First-principles data

Task: estimate the r²SCAN + SOC result for Li2Mg3Cl8 (lithium magnesium chloride) (space group C2/m, No. 12).
Answer: valence spin splitting 0.00 meV, valence spin splitting coefficient α 0.00 eV Å, conduction spin splitting 0.00 meV and conduction spin splitting coefficient α 0.00 eV Å

Q: What does r²SCAN + SOC give for YBO3 (space group Cmcm)?
A: The valence spin splitting is 0.00 meV, the valence spin splitting coefficient α is 0.00 eV Å, the conduction spin splitting is 0.00 meV and the conduction spin splitting coefficient α is 0.00 eV Å.

Q: What does r²SCAN + SOC give for CsK2Br3 (cesium potassium bromide) (space group P-3m1, No. 164)?
A: The valence spin splitting is 0.00 meV, the valence spin splitting coefficient α is 0.00 eV Å, the conduction spin splitting is 0.00 meV and the conduction spin splitting coefficient α is 0.00 eV Å.

Q: What does r²SCAN + SOC give for KSbO2 (space group C2/c)?
A: The valence spin splitting is 0.00 meV, the valence spin splitting coefficient α is 0.00 eV Å, the conduction spin splitting is 0.00 meV and the conduction spin splitting coefficient α is 0.00 eV Å.

Q: What does r²SCAN + SOC give for K2SiH2F4 (space group C2/m)?
A: The valence spin splitting is 0.00 meV, the valence spin splitting coefficient α is 0.00 eV Å, the conduction spin splitting is 0.00 meV and the conduction spin splitting coefficient α is 0.00 eV Å.

Task: estimate the r²SCAN + SOC result for Ru2Sb3As (space group Pm).
Answer: valence spin splitting 0.00 meV, valence spin splitting coefficient α 0.09 eV Å and conduction spin splitting 38 meV

Q: What does r²SCAN + SOC give for O9Sb2Sr4 (space group P2_1/c, No. 14)?
A: The valence spin splitting is 0.00 meV, the valence spin splitting coefficient α is 0.00 eV Å, the conduction spin splitting is 0.00 meV and the conduction spin splitting coefficient α is 0.00 eV Å.

Q: What does r²SCAN + SOC give for ordered ZnSe0.75S0.25 (space group R3m, No. 160)?
A: The valence spin splitting is 0.00 meV and the conduction spin splitting is 0.00 meV.